HSE06 on r2SCAN geometries predicts that a Zn atom (neighbours O at 1.97, 2.00 and 2.01 Å; nearest metal Ga at 2.65 Å; 1.93 Å from the defect) at an O vacancy with one H 4.2 Å away (charge 0; as H on metal; the missing O was bonded to 2 In and 1 Ga; the metals nearest to the vacant site are Ga at 1.9 Å, Zn at 1.9 Å, Zn at 2.3 Å, In at 3.1 Å and Ga at 3.8 Å) in amorphous phase of In-Ga-Zn-O with 1:3:2 cation stoichiometry (remark: not checked against measurements; a learned potential made the glass; the isotropic part lacks core polarization; this form is never the stable one in HSE06) has an isotropic ⁶⁷Zn hyperfine coupling constant of 226 MHz, a principal ⁶⁷Zn hyperfine coupling constant of smallest magnitude of 217 MHz, an intermediate-magnitude principal component of the zinc-67 hyperfine interaction of 219 MHz and a largest-magnitude principal value of the ⁶⁷Zn hyperfine tensor of 242 MHz. r²SCAN gives a Zn atom (neighbours O at 1.87, 1.96 and 1.96 Å; nearest metal Zn at 2.91 Å; 2.21 Å from the defect) at an O vacancy holding one H (charge 0; as H on metal; the missing O was bonded to 2 Ga and 2 Zn; nearest metals Ga at 1.7 Å, Ga at 1.9 Å, Zn at 2.2 Å, Zn at 2.4 Å and Zn at 3.5 Å) in amorphous Ga-Zn oxide (Ga:Zn = 1:1) (remark: not checked against measurements; a learned potential made the glass; the isotropic part lacks core polarization; this form is never the stable one in HSE06) an isotropic ⁶⁷Zn hyperfine coupling constant of 59.0 MHz, a principal ⁶⁷Zn hyperfine coupling constant of smallest magnitude of 50.3 MHz, an intermediate-magnitude principal component of the zinc-67 hyperfine interaction of 56.4 MHz and a largest-magnitude principal value of the ⁶⁷Zn hyperfine tensor of 70.3 MHz.